Simulation summary

Crystal; Symmetry; Case; Theory; Remark; Result
GeN; #166; -; DFT (r2SCAN); -; net magnetic moment μ 0.00 μB per atom
Co5Ga8; Pm-3m; -; DFT (r2SCAN); the magnetic order is undecided; net magnetic moment μ 0.08 μB per atom
barium strontium yttrium sulfide (BaSrY2S5); #62; -; DFT (r2SCAN); -; "ρ 3.73 g/cm³; energy above the convex hull of competing phases 51 meV atom⁻¹; crystal binding energy relative to isolated atoms 5.41 eV per atom"
MgPNS2; #148; -; r2SCAN+rVV10; -; average volume per atom 18.5 Å³ per atom
tetraphosphorus nonaoxide (P4O9); #62; -; r2SCAN+rVV10; -; "shear elastic modulus 28 GPa; tensile modulus 67.3 GPa"
Ti4B2N; #31; -; DFT (r2SCAN); -; "ρ 4.75 g/cm³; energy above the convex hull of competing phases 14 meV atom⁻¹; crystal binding energy relative to isolated atoms 6.25 eV per atom; DOS at the Fermi level 0.51 per eV per atom"
nickel cobalt scandium fluoride (NiCoScF7); #2; -; r2SCAN+U; -; computed bandgap 3.83 eV
wurtzite-derived Mg2SbN3; -; -; hybrid DFT (HSE06); -; computed smallest direct band-gap energy E_g,dir 2.70 eV
NiPd6Hg5 intermetallic; #129; -; DFT (r2SCAN); the magnetic order is undecided; net magnetic moment μ 0.07 μB per atom
LiFe2O2(BO3); Pbam; (201) surface; r2SCAN+U; -; surface energy 0.81 J/m^2
mercury indium telluride (HgInTe2); #166; -; the relaxation of a second structure type (r2SCAN+rVV10); -; "DFT band gap change on transformation to the chalcopyrite structure 0.00 eV; (V_chalcopyrite − V_original)/V_original 33.3 %"
Tc4Os3Al; Pm; -; DFT (r2SCAN); -; computed bandgap 0.00 eV